compound	system	theory	remark	ΔEr averaged over coverage from 0 to this value [eV]
Ge(100)-(2×1):Cl (one Cl on each dimer atom) with 6.3 Cl per nm² replaced by F	reaction Cl(surface) + 1/2 F2(g) → F(surface) + 1/2 Cl2(g), 1.28 nm² supercell	rev-vdW-DF2//r2SCAN+rVV10	r2SCAN+rVV10 missed its lab check on metals	-1.48